Simulation summary

monoclinic GaAl3Mg10Ca2 (space group C2) by DFT-LDA (remark: doubtful: it includes the strain energy of another functional's geometry) → energy relative to the composition-weighted average of CaMg5Ga2 and CaMg5Al2 in their Immm forms 6.557 meV atom⁻¹